Simulation summary

When HfCl4 adsorbed on a full inhibitor layer of butanoic acid (bound by nPrCOOH + OH* → C4H7O2* + H2O; 5.0 per nm²) on amorphous HfO2 with 6.7 OH per nm² (1.19 nm² cell) is calculated with HSE06-D3(BJ)//r2SCAN+rVV10 (remark: not checked against measurements; one patch of a glass that a learned potential made), the non-dissociative adsorption energy (negative if bound) is -0.55 eV.